Calculated properties

We ran PBEsol on Na<sub>3</sub>Ir<sub>4</sub>Ge<sub>4</sub>(4 1 1) in I-43m and found that its E<sub>surf</sub> is 1.2 J/m2.

We ran r2SCAN+rVV10 on the (100) surface of IrAsTe in P213 and found that its E<sub>surf</sub> is 1.4 J/m2.

When K<sub>3</sub>BP<sub>2</sub>(0 1 0) in C2/c is calculated with r2SCAN+rVV10, the E<sub>surf</sub> is 0.3 J/m2.

When Cr<sub>3</sub>Ni<sub>7</sub>(2 0 -1) in C2/m is calculated with r2SCAN, the E<sub>surf</sub> is 2.6 J/m2.